Simulation summary

[GGA-PBEsol] YGe2NbO8 (I-4), In-on-Ge substitution (site 1 of 2), 1-in-4 replacement: ΔE_sub = 1.88 eV
[DFT-LDA] NaIO2F2 (Cmcm), Cd-on-Na substitution, 1-in-4 replacement (remark: doubtful: it includes the strain energy of another functional's geometry): ΔE_sub = 2.37 eV
[MACE-MPA-0 (machine-learned potential)] RhPtNiAl3 (C2), Au-on-Ni substitution, 1-in-4 replacement: ΔE_sub = 0.83 eV
[PBE+D3(BJ)] InP, S-on-P substitution, 1-in-16 replacement (remark: doubtful: it includes the strain energy of another functional's geometry): ΔE_sub = 0.04 eV